Q: What does r²SCAN+rVV10 give for the reaction O-H* + Ru(dmpd)2 → O-Ru(dmpd)* + Hdmpd (Ru(dmpd)2 = bis(2,4-dimethylpentadienyl)ruthenium) at a full inhibitor layer of (dimethylamino)trimethylsilane (bound by SiMe3(NMe2) + H* → SiC3H9* + C2H7N; 2.8 per nm²), less one molecule per cell, on amorphous SiO2 with 4.1 OH/nm² (1.45 nm² cell) (remark: one patch of a glass that a learned potential made; the slab has a lower form)?
A: The reacting H···C separation at the transition state is 1.11 angstrom, the reacting Ru···O separation at the transition state is 3.05 angstrom, the reacting O···H separation at the transition state is 1.95 angstrom, the reacting ruthenium–carbon distance at the transition state, shortest of 5 is 2.18 angstrom and the maximum reacting Ru-C separation at the transition state among 5 is 2.84 angstrom.

Task: estimate the PBEsol ΔSCF on r²SCAN+rVV10 geometries result for a C atom (in C4H10Al; bonded to 3 H and C; C-C 1.53 Å) of reacted AlEt3 (split into C4H10Al (on O) and C2H5 (on Ga)) on amorphous InGaZnO4 with 6.9 OH groups/nm² (coverage 0.86 per nm²) (remark: its lab check passed, but had no case like this; one small patch, and a learned potential made the glass; the surface is metastable, as it has a lower form; other products may be lower).
Answer: E_B(C 1s) (adsorbate-free surface E_vac = 0, calibrated to one experimental line) 289.31 eV

Task: estimate the r²SCAN ΔSCF on r²SCAN+rVV10 geometries result for a surface Ti atom (bonded to 5 N, and to N of the adsorbate; level with the adsorbate-free surface's top heavy atom; one of 3 alike) beside adsorbed atomic N on clean TiN(100) (coverage 0.86 per nm²) (remark: its lab check passed, but had no case like this; its calibration, in a metal, may not carry over; a bond of the surface opens).
Answer: Ti 2p3/2 core-level binding energy (CLBE, Fermi-level reference, aligned to one measured peak) 454.92 eV

Task: estimate the r²SCAN+rVV10 result for a freestanding (101)-oriented tetragonal HfO2 (P42/nmc) thin film with a thickness of 3 cation layers (indexed on a 3.6 × 3.6 × 5.2 Å cell, in-plane lattice relaxed, with areas as cut, bare) (remark: this method missed its lab check; the film left that phase as it relaxed, and what it became depends on the search).
Answer: percentage change from bulk in the separation of cation layers 1 and 2 (labelled from the surface inwards, mean of upper and lower faces) 3.0 %